First-principles data

At the PBEsol level, a neutral vacancy on the Ga sublattice (site 1 of 5) in Ga<sub>5</sub>AlN<sub>5</sub>As (Cm) (pure-element reservoirs, 36-atom supercell) shows a formation energy of 0.85 eV. At the PBEsol level, neutral B at an interstitial site in Ti<sub>2</sub>Ni<sub>3</sub>Cu<sub>3</sub> (R32) (pure-element reservoirs, 32-atom supercell) shows a formation energy of 0.71 eV. According to WC, neutral B at an interstitial site in VW (Pm-3m) (32-atom simulation cell, W-rich chemical potentials) (remark: doubtful: it includes the strain energy of another functional's geometry) has a formation energy of 0.73 eV. At the PBEsol level, a neutral vacancy on the Sr sublattice in SrTaNO<sub>2</sub> (P4mm) (pure-element reservoirs, 30-atom supercell) shows a formation energy of 7.03 eV. According to r2SCAN, a neutral Ta antisite on the As site (next to 1 As, 1 Mo, 2 Ta and 1 W) in TaW<sub>2</sub>MoAs<sub>6</sub> (Cm) (pure-element reservoirs, 30-atom supercell) has a formation energy of 1.99 eV. According to GAM, a neutral Fe-on-Mg antisite in MgFe2 (Fd-3m) (24-atom cell, Mg-rich) (remark: doubtful: it includes the strain energy of another functional's geometry) has a formation energy of -0.64 eV. At the r2SCAN level, a neutral vacancy on the Ge sublattice (site 2 of 5) in ordered Sn<sub>0.3125</sub>Ge<sub>0.3125</sub>Si<sub>0.375</sub> (P1) (pure-element reservoirs, 32-atom supercell) (remark: doubtful) shows a formation energy of 1.04 eV. At the TM level, a neutral Mg antisite on the Ga site (3-fold site) in Mg<sub>2</sub>La<sub>3</sub>Ga<sub>9</sub> (C2/m) (pure-element reservoirs, 28-atom supercell) (remark: doubtful: it includes the strain energy of another functional's geometry) shows a formation energy of 0.64 eV. According to HSE06, a neutral Zn antisite on the Hf site in Hf<sub>4</sub>CuZn (P4/mcc) (pure-element reservoirs, 24-atom supercell) (remark: doubtful: it includes the strain energy of another functional's geometry) has a formation energy of 0.21 eV. At the r²SCAN-L level, a neutral C interstitial in CsC (P31m) (36-atom simulation cell, C-rich chemical potentials) (remark: doubtful: it includes the strain energy of another functional's geometry) shows a formation energy of 0.88 eV. At the SCAN+rVV10 level, a neutral vacancy on the In sublattice (site 2 of 2) in MoPt<sub>12</sub>In<sub>3</sub> (P4/mmm) (pure-element reservoirs, 32-atom supercell) (remark: doubtful: it includes the strain energy of another functional's geometry) shows a formation energy of 2.92 eV. According to mBEEF, a neutral vacancy on the Au sublattice (7-fold site) in Au<sub>4</sub>In<sub>2</sub>Sb (P2<sub>1</sub>/m) (pure-element reservoirs, 28-atom supercell) (remark: doubtful: it includes the strain energy of another functional's geometry) has a formation energy of 0.83 eV. According to r2SCAN, a neutral Cl interstitial in CsLiTeCl<sub>6</sub> (P312) (pure-element reservoirs, 27-atom supercell) (remark: doubtful: the cell, or its vacuum, may be too small for this result) has a formation energy of 0.70 eV. At the SevenNet-l3i5+D3(BJ) (machine-learned potential) level, a neutral In antisite on the Sc site (site 3 of 5) in Sc<sub>5</sub>In<sub>2</sub>GaN<sub>8</sub> (Cm) (pure-element reservoirs, 32-atom supercell) shows a formation energy of 4.71 eV. According to PBEsol, a neutral Au antisite on the Pd site in PdAu<sub>2</sub>Ag<sub>5</sub> (Pbam) (pure-element reservoirs, 32-atom supercell) has a formation energy of 0.16 eV. According to PBEsol, a neutral vacancy on the N sublattice (site 2 of 2) in Zr<sub>5</sub>C<sub>2</sub>N<sub>3</sub> (I4/mmm) (pure-element reservoirs, 50-atom supercell) (remark: doubtful) has a formation energy of 3.31 eV.